First-principles data

monoclinic HfO2 (space group P21/c), Ba on Hf's site next to C on O's site, charge +1, spin 1/2, on the O site with 3 Hf at a mean 2.08 Å, about C1 symmetry, nucleus: Ba with 8 O at 2.37 to 3.33 Å, part of the defect, 3.08 Å from the atom with the most spin
functional: r2SCAN on HSE06 geometries
remark: this charge is never the stable one
¹³⁷Ba nuclear quadrupole coupling constant: 180 MHz
atomic spin population (Voronoi partitioning): 0.009 electrons

diffusion of the interstitial O along the coincidence interface of RuAl(110) with N-terminated TiN(111), matched at 13:21 surface cells, rotated by 11.3°, TiN strained by 1.7% and -1.2%
functional: RPBE
remark: the same calculation in r2SCAN missed its lab check; an idealized interface; metastable, as the host can rebuild around the defect
Em along [001]: 1.52 eV
Em along [1-10]: 1.52 eV
lowest-direction migration energy relative to bulk: 0.26 eV
migration barrier in the easiest direction minus the bulk's, plus the segregation energy: -0.37 eV

a-InGaO (In:Ga = 3:1), In atom (neighbours O at 2.07, 2.11, 2.22 and 2.32 Å; H at 1.97 Å; nearest metal In at 3.33 Å; 1.97 Å from the defect) at an O vacancy holding one H (charge -1; as H on metal; the missing O was bonded to 4 In; nearest metals In at 2.0 Å, In at 2.3 Å, In at 2.3 Å, In at 2.3 Å and In at 3.6 Å)
functional: HSE06 on r2SCAN geometries
remark: such values missed their lab check, which had only other elements; a learned potential made the glass; it may ionize in a larger cell; metals trap two of the electrons, and in HSE06 such forms are almost never as stable as charge +1
¹¹⁵In quadrupolar coupling constant C_Q: 249 MHz
quadrupole asymmetry parameter η: 0.82

Hf on Si's site near the interface of SiO2 on Si(001) (model 3), 1.7 Å into the amorphous SiO2 from interface 2, at a site bonded to 4 O, Fermi level at the VBM of Si, against hcp Hf and Si
functional: HISS
remark: one site in one model; a hybrid's energy for a metal is a doubtful reference; not checked against measurements
formation energy of the 0 charge state: -1.17 eV

non-polar orthorhombic (Pbcn) Hf0.5Zr0.5O2 with Se on 6.25% of the anion sites, 0 GPa, Hf16Zr16O60Se4 quasirandom supercell, single configuration
functional: r2SCAN+rVV10
effective coordination number (ECN) of Se: 3.8
average bond length of Se: 2.644 angstrom

a-GaZnO (Ga:Zn = 2:1), O atom (neighbours Ga at 1.92 Å (which has 4 O), Ga at 2.00 Å (4 O), Ga at 2.05 Å (5 O), Zn at 2.20 Å (4 O); 2.88 Å from the defect) at an O vacancy (charge +1; the missing O was bonded to 3 Ga; nearest metals Ga at 1.6 Å, Ga at 2.1 Å, Ga at 2.2 Å, Ga at 3.1 Å and Zn at 3.3 Å)
functional: DFT (r2SCAN)
remark: a learned potential made the glass; this form is never the stable one in HSE06
s-projected atomic spin population (PAW sphere): 0.004 electrons
atomic p spin population (PAW sphere): 0.047 electrons

the reaction AlI3* + NiCl2* → AlClI3* + NiCl* on Al-terminated NiAl(100)
functional: harmonic transition-state theory on r2SCAN+rVV10//rev-vdW-DF2
remark: the same calculation in rev-vdW-DF2 missed its lab check on barriers; close to its periodic image, so may depend on the cell's size; further bonds break past the saddle
common logarithm of the rate constant of the forward reaction in s⁻¹ per site, at 200 °C and unit coverages: 7.1
common logarithm of the rate constant of the forward reaction in s⁻¹ per site, at 300 °C and unit coverages: 8.0
common logarithm of the rate constant of the forward reaction in s⁻¹ per site, at 400 °C and unit coverages: 8.6

amorphous In-Ga-Zn oxide (In:Ga:Zn = 1:3:2), O atom (bonded to 1 In, 1 Ga and 2 Zn; 3.62 Å from the defect) at interstitial H (charge -1; as H on metal; nearest metals Ga at 1.6 Å, Zn at 1.8 Å, Ga at 3.1 Å, In at 3.2 Å and Ga at 3.3 Å)
functional: HSE06 on r2SCAN geometries
remark: such values missed their lab check; a learned potential made the glass; usually not the lowest form at this charge
C_Q (e²qQ/h) of ¹⁷O: 2.48 MHz